Compound  Case  Theory  Remark  Log10 of the uptake rate on Mo(110) over that on SiO2 (250 °C)  Log10 of the uptake rate on Mo(110) over that on SiO2 (400 °C)  Log10 of the uptake rate on Mo(110) over that on SiO2 (550 °C)
pristine Mo(110) compared to a-SiO2 with a surface OH density of 4.1 per nm²  initial uptake of MoCl5 after the inhibitor p-toluidine (100 Pa; a layer with a one-molecule gap in each cell wherever it stays), precursor pressure of 10 Pa  transition-state theory on rev-vdW-DF2//r2SCAN+rVV10 (no better than guessing on published processes)  this method missed its lab check on sticking probabilities; first steps on ideal surfaces, not a film's selectivity; one patch of a glass that a learned potential made; the slab has a lower form; this approach missed its lab check on selectivity; uptake on Mo(110) may be too high; uptake on SiO2 may be too low  2.0  2.5  2.8